[LDA] NaLiCdO2 (P3m1), +3% biaxial strain in the (11-20) plane, other dimensions held (remark: doubtful): direction-averaged optical dielectric constant = 4.818, mean long-wavelength refractive index = 2.195
[GGA-PBEsol] MgSc2HfO6 (R3): direction-averaged optical dielectric constant = 4.429, mean long-wavelength refractive index = 2.105, Δn (ne − no) = -0.070